Sr₅Ga₅Bi (#187), v_Sr⁰ (14-fold site), 33-atom cell, chemical potentials of the pure elements by PBEsol -> E_form 0.81 eV
MgHgZn₂SeS₃ (#8) by HSE06 -> cell volume per atom 22.9 Å3/atom
YClBr₂ (#12), free-standing 2D crystal, 1 layer thick by r2SCAN+D3(BJ) -> ΔHf -2.42 eV per atom
ZrTi₂NiSi₄ (#6) by AM05 (remark: doubtful: it includes the strain energy of another functional's geometry) -> ΔHf -0.69 eV per atom
ruthenium monoboride (#187), (11-20)-oriented surface, film 8.5 angstroms in thickness by PBEsol -> E_surf 3.41 J/m²
MgAcReO₆ (#149), (11-20)-oriented surface, film 5.2 angstroms in thickness by TASK -> calculated lowest direct bandgap 2.094 eV
sodium hexafluorostannate (#136) by PBEsol+D3(BJ) -> calculated maximum bandgap in the neighbourhood of the Fermi energy 5.013 eV, calculated energy gap between occupied and unoccupied states 5.013 eV
ThCr2Si2-type SmCo₂Si₂, (101)-oriented surface, film 3.6 angstroms in thickness by PBEsol -> density of electronic states g(E) within roughly 0.2 eV on either side of the Fermi level 2.448 states/eV per atom, near-EF spin polarization 67.98 %, largest atomic spin magnetic moment 5.596 μB
Mg2Sc2Ir4B (I4/mmm), N substituting for B, 1 in 4 by r2SCAN -> energy of substitution 1.65 eV
Ir₂Pt (#63), Zn_Pt, substitution level 1/12 by r2SCAN -> density of electronic states g(E) within roughly 0.4 eV on either side of the Fermi level 1.068 states/eV per atom
mullite-type Bi₂Al₄O₉, Ru_Bi, substitution level 1/4 by r2SCAN -> total spin magnetic moment of the cell 1 μB, largest atomic spin magnetic moment 0.644 μB
CaMgMo₂O₈ (#3) by PBEsol -> energy of mixing ΔE_mix (reference states: MgMoO₄ and CaMoO₄, both in space group P2/c) 28.46 meV/atom
α′-Ag3In (Pm-3m), Ge substituting for Ag, 1 in 24 by r2SCAN-L (remark: doubtful) -> energy of substitution 0.62 eV
Hf6Ir5Rh (P-1) by optB88-vdW -> density of electronic states g(E) within roughly 0.4 eV on either side of the Fermi level 0.471 states/eV per atom
Y6ZnGeN8 (P-42m), neutral Zn-on-Y antisite (site 3 of 3), 32-atom cell by r2SCAN -> average outward movement of the atoms coordinating the defect site -0.140 Å, maximum change in position of a host atom 0.162 Å
CaSn₂Te₃, (001)-oriented film, ≈13-Å-thick layer, film plane {110} in the underlying cubic frame, outermost Te exchanged for S by PBEsol -> average distance from each atom to its closest neighbor 2.883 Å, vertical distance between the top and bottom atoms 10.58 Å, substituent–host NN distance in the slab 2.653 Å
TaW₄Mo (#11), Ti_Ta, substitution level 1/4 by HSE12 -> density of electronic states g(E) within roughly 0.4 eV on either side of the Fermi level 0.303 states/eV per atom
wurtzite copper hydride, Pb_Cu, substitution level 1/18 by PET-OMAD-S (machine-learned potential) -> energy of substitution 1.17 eV
Fe₃PtNi₄ (#65) by r2SCAN -> bulk elastic modulus 211 GPa
PtPb2 (I4/mcm) by HSE06 -> density of electronic states g(E) within roughly 0.2 eV on either side of the Fermi level 0.418 states/eV per atom
rubidium hexafluorobromate (#166), (11-20)-oriented surface, film 11.7 angstroms in thickness by SCAN (remark: doubtful: it includes the strain energy of another functional's geometry) -> E_surf 0.12 J/m²
BiSb₆As (#160) by r2SCAN -> calculated VBM–CBM gap 0.00 eV
NbTi2SiC4 (Pm) by r2SCAN (remark: doubtful: the cells may differ in a second way, such as a distortion that only some of them made, so their differences needn't come from the stated change) -> ΔHf -0.22 eV per atom
Cu₂SnSSe₂ (#36) by HSE06 -> calculated VBM–CBM gap 0.45 eV
SiSn (#53), Ga_Sn, substitution level 1/16 by r2SCAN+SOC (remark: doubtful: it includes the strain energy of another functional's geometry) -> energy of substitution -0.46 eV
Ba5P4 (Cmce), (001) surface, 16.7 Å film by r2SCAN -> calculated lowest direct bandgap 1.094 eV
Nb2CrRu (P4/mmm), (110) surface, 8.7 Å film by mBEEF (remark: doubtful: it includes the strain energy of another functional's geometry) -> E_surf 2.72 J/m²
CaAu4P2 (P42/mnm) by PBEsol -> cell volume per atom 18.5 Å3/atom
ZrCuGaS3 (Cmcm) by r2SCAN -> cell parameter a 3.700 Å, unit cell dimension b 13.20 Å, lattice constant c 9.758 Å
Ta₅Rh (#65) by PET-MAD-S 1.6 (machine-learned potential) -> shear modulus (VRH average) 59.86 GPa, Young's modulus E in the Hill approximation 160.8 GPa, νH 0.343, longitudinal sound speed in the polycrystalline material 3.923 km/s, transverse sound velocity vt of the polycrystalline aggregate 1.918 km/s, Debye temperature derived from elastic moduli 248.8 K
ZrTa2WC4 (C2/m) by r2SCAN -> density of electronic states g(E) within roughly 0.4 eV on either side of the Fermi level 0.344 states/eV per atom, shear modulus (VRH average) 205.8 GPa, Young's modulus E in the Hill approximation 507.2 GPa, νH 0.233, longitudinal sound speed in the polycrystalline material 6.854 km/s, transverse sound velocity vt of the polycrystalline aggregate 4.046 km/s
Pd4Ni2Ge2Si (Amm2), Au substituting for Pd (site 1 of 3), 1 in 16 by r2SCAN -> cell parameter a 3.524 Å, unit cell dimension b 10.95 Å, lattice constant c 6.399 Å, average nearest-neighbor distance at the 11-coordinate dopant site 2.740 Å, per-atom volume change ΔV/V0 0.627 %